Calculated properties

compound	case	functional	remark	result
dissociation of adsorbed SiF3I into adsorbed SiF2I and an adsorbed F atom on Ni-terminated δ-Ni2Si(100) (axes b < a < c)	-	r2SCAN+rVV10//rev-vdW-DF2	the same calculation in rev-vdW-DF2 missed its lab check; DFT didn't follow the whole path	activation barrier from the adsorbed reactant 0.81 eV; energy of the transition state relative to the gas-phase reactant -0.16 eV
one Ir atom on free-standing monolayer 1H-WSe2 with one Se vacancy in the upper face	-	r2SCAN+rVV10	this method missed its lab check	binding energy (at its deepest site, against the free atom, positive if bound) 5.90 eV; energy relative to the free atom (at the transition state for passing through) -2.43 eV; energy relative to bulk Ir (at its deepest site) 1.68 eV; energy relative to bulk Ir (at the transition state for passing through) 5.16 eV; energy relative to an adatom on the pristine sheet (at its deepest site) -3.35 eV; energy relative to an adatom on the pristine sheet (at the transition state for passing through) 0.12 eV
ruthenium (0001) surface with an ordered (2×2) oxygen adlayer in hcp hollows at 1/4 monolayer coverage	reaction aniline → NHPh* + H* (by N-H scission, on the surface's metal atoms), in-plane cell area 1.01 nm², pressure of the gas 10 Pa	transition-state theory on r2SCAN+rVV10	this method missed its lab check on sticking probabilities; with estimated vibrations	log10 of the prefactor of the reaction from the adsorbed state in s⁻¹ (250 °C) 12.6; log10 of the rate constant of the reaction from the adsorbed state in s⁻¹ (250 °C) -0.3
gaseous Ru(CO)4(PH3)⁻	doublet, anion of: tetracarbonyl(phosphine)ruthenium	ωB97X-D3(BJ)	the ion is at best metastable	shortest Ru-C distance (center to ligand) 1.900 Å; longest Ru-C distance (center to ligand) 2.136 Å; Ru-P distance 2.322 Å; smallest C-Ru-C angle 87 degrees; largest C-Ru-C angle 176 degrees; smallest C-Ru-P angle 83 degrees
clean Co(0001) surface	reaction HfCl4 → HfCl3* + Cl* at a full inhibitor layer of aniline (bound by aniline → C6H6N* + ½ H2; 2.0 per nm²), less one molecule per cell,, in-plane cell area 1.47 nm², pressure of the gas 10 Pa	transition-state theory on rev-vdW-DF2//r2SCAN+rVV10	not checked against measurements; an unconfirmed saddle; the product can fall back, so it assumes a further step that takes 1 s; with estimated vibrations	log10 of the net rate per site in s⁻¹, ignoring competing reactions (150 °C) -0.3; log10 of the net rate per site in s⁻¹, ignoring competing reactions (250 °C) 0.0; log10 of the net rate per site in s⁻¹, ignoring competing reactions (350 °C) 0.2
B4 ZnO	interstitial cobalt atom	DD-RSH-CAM	a lower state may be missing; less sure for a partly filled d or f shell; the host's gap may be too wide; this method missed its lab check	transition level above valence band (+3/+2) 0.59 eV; transition level below conduction band (+3/+2) 3.36 eV
an isolated pair of neutral Ag and Te atoms	lowest electronic state found, relative to the separate atoms	scalar-relativistic r2SCAN	not checked against measurements	interaction energy (1.4 Å apart) 45.86 eV; interaction energy (1.5 Å apart) 28.95 eV; interaction energy (1.6 Å apart) 17.97 eV; interaction energy (1.8 Å apart) 6.027 eV; interaction energy (2 Å apart) 0.864 eV; interaction energy (2.2 Å apart) -1.272 eV
an extra O atom in amorphous Ta50N32O18	in one cell, at the most stable site, with nearby atoms Ta 2.04, Ta 2.14, Ta 2.15, Ta 2.28 Å away, without zero-point energy	RPBE on rescaled r2SCAN geometries	not checked against measurements; a learned potential made the glass	solution energy at the most stable site (per atom, from triplet O2 gas) -3.58 eV
α-cristobalite SiO2(101) with 4.9 single silanols per nm²	N atom (in C6H20HfN3O3Sn; bonded to 2 C and Hf; one of 2 alike) of the adsorbed product of the step Sn-O-H* + Hf(NMe2)4 → Sn-O-Hf(NMe2)3* + HNMe2 (earlier: SnCl4 binds at O-H and loses Cl as HCl, then H2O replaces the grafted group's Cl with OH, releasing HCl (three times)), coverage 0.61 per nm²	r2SCAN ΔSCF on r2SCAN+rVV10 geometries	its lab check passed, but had no case like this; the product may have lower forms	core-level N 1s binding energy (from the vacuum level of the adsorbate-free surface, calibrated to one measured line) 403.28 eV
hydroxyl-terminated MgO(111) slab (13.1 bridging OH/nm²) that has adsorbed 1.1 HF/nm²	surface unit cell of 0.92 nm²	r2SCAN+rVV10	a rebuilt layer, which a real surface needn't reach; from a provisional projection	mean ICOHP of the intact back bonds to O before the modification (surface Mg bonded to 1 F of the added atoms) -1.42 eV; mean ICOHP of the intact back bonds to O after the modification (surface Mg bonded to 1 F of the added atoms) -1.46 eV
am-Al2O3 with a surface F concentration of 7.2 at./nm²	surface Al atom (bonded to F and 3 O; 1.6 Å below the adsorbate-free surface's top heavy atom) beside intact adsorbed H2O, areal coverage of 0.90 per square nanometer	r2SCAN ΔSCF on r2SCAN+rVV10 geometries	its lab check passed, but had no case like this; one small patch, and a learned potential made the glass; the surface is metastable, as it has a lower form; a bond of the surface opens	core-level Al 2p3/2 binding-energy shift (relative to the substrate's own line) -0.12 eV; initial-state part of the Al 2p3/2 shift (relative to the substrate's own line) -0.57 eV; final-state (screening) part of the Al 2p3/2 shift (relative to the substrate's own line) 0.45 eV
the reaction SiH2OC(CH3)(CHC(CH3)(O))* → acac* + SiH2* on Si-terminated PtSi(011) (axes b < a < c)	acac: acetylacetonate	r2SCAN+rVV10//rev-vdW-DF2	not checked against measurements	reaction energy (each species adsorbed separately) 0.39 eV